CoBe2Te3 [Imm2] by r2SCAN+rVV10 => shear modulus 33 GPa, Young's modulus 84 GPa
RhTe2 [Pnma] by PBEsol => shear modulus 38 GPa, Young's modulus 97 GPa